Computed values

rev-vdW-DF2 gives the reaction SiH2I2* → SiH2I* + I* on Si-terminated MnP-type RhSi(011) (axes b < a < c) precovered with 8.2 I per nm² (periodic surface cell of 1.58 square nanometres) (remark: not checked against measurements; the layer rearranges into a higher form than its reference, and a lower one may exist; an adsorbed state may be short-lived) a reaction energy (each species adsorbed separately) of 1.57 eV.
HSE06-D3(BJ)//r2SCAN+rVV10 predicts that the etch step (*C)2(*CH)CH + Br(g) → (*C)2(*CH)C• + HBr(g) (Br• taking H) on diamond(100)-(2×1), with one H on each dimer atom (1.01 nm² cell) (remark: not checked against measurements; without the halogen atom's spin-orbit coupling) has a reaction energy (from the separated reactants to the separated products) of 0.69 eV.
r2SCAN+rVV10//rev-vdW-DF2 gives the reaction AlH(Cp)* → Al(Cp)* + H* on Al/Cu-terminated η2-CuAl(001) (axes b < c < a) (remark: this method puts whole depositions too far uphill) a reaction energy (each species adsorbed separately) of 0.52 eV.
optB88-vdW//rev-vdW-DF2 gives the dissociation of adsorbed Rh(CH₂CHCHCH₂) into adsorbed Rh(CH₂CHCHCH) and H on Rh(100) (remark: this method puts whole depositions too far uphill) a reaction energy (each species adsorbed separately) of 0.05 eV.
rev-vdW-DF2 predicts that cyclo[CH(SiCl₃)CHCHCHCH]* → Cp(ads) + SiCl₃* on the Si/Ti-terminated (0001) surface of Ti₅Si₃ (remark: not checked against measurements; the program warned about an electronic state) has a reaction energy (each species adsorbed separately) of -2.57 eV.
r2SCAN+rVV10 predicts that the reaction Si-O + H2 → Si-H + H-O of one molecule with one Si-O bond in amorphous ZrSiO4 (at one 1.61 Å bond picked for a low transition state, with the attacked Si bonded to 4 O, and the leaving O to 1 Si and 1 Zr at an angle of 126° to the bond) (remark: this method missed its lab check on reaction energies; a learned potential made the glass; the search is unsure in glasses with a metal; the attacked bond doesn't fully break) has a reaction energy (from the free gas and the empty glass, negative if favourable) of 0.89 eV.
rev-vdW-DF2 predicts that Ta(CH₃)₃(NH)Cl₂* dissociation into Ta(CH₃)₂(NH)Cl₂* + CH₃* on the nitrogen-terminated (101̄1) surface of ε-TaN (remark: this method puts whole depositions too far uphill) has a reaction energy (each species adsorbed separately) of -1.75 eV.
r2SCAN+rVV10 gives the etch step (*As)2(*AsCl)InCl → the surface without it + InCl(g) (InCl leaving; once the site has reacted with 1 Cl2) on clean InAs(110) (in-plane supercell area: 1.57 nm2) (remark: not checked against measurements; it's only for a move to another site; other bonds change too) a reaction energy (to the adsorbed products, before desorption) of 1.49 eV.